First-principles data

detailed balance with unit sticking on optB88-vdW//rev-vdW-DF2 gives BH₂OC(CH₃)(CHC(CH₃)(O)) adsorbed on the Rh(211) surface (remark: the same calculation in rev-vdW-DF2 missed its lab check on binding energies; some starts fell apart, so it may be short-lived) a lg(k_des/s⁻¹) at T = 200 °C of -8.2, a lg(k_des/s⁻¹) at T = 300 °C of -3.5 and a lg(k_des/s⁻¹) at T = 400 °C of -0.2.